Simulation summary

BaMo₄O₈(PO₄)₂ (I4̄2m, tetragonal), C_O center, on the 8i (0.13, 0.13, 0.59) site
functional: r²SCAN with HSE06 band edges
remark: further charges may be stable
N_unpaired (q = 0): 0.00
N_unpaired (q = -1): 1
N_unpaired (q = -2): 0.00

CaSn(BO3)2 (R-3), Be on B's site
functional: r²SCAN with HSE06 band edges
N_unpaired (q = +2): 1
N_unpaired (q = +1): 0.00
N_unpaired (q = 0): 1
N_unpaired (q = -1): 0.00

Al7BN8 (Cm), C on N's site, site 2a at 0.42 0 0.67
functional: r²SCAN with HSE06 band edges
remark: further charges may be stable
N_unpaired (q = +3): 0.00
N_unpaired (q = +2): 1
N_unpaired (q = 0): 1
N_unpaired (q = -1): 0.00

Hf₃Ni₄Bi₄ (I4̄2m, tetragonal), V_Hf center, Wyckoff position 4d (0, 0.5, 0.25)
functional: r²SCAN with HSE06 band edges
remark: further charges may be stable
N_unpaired (q = -1): 3
N_unpaired (q = -3): 1
N_unpaired (q = -4): 0.00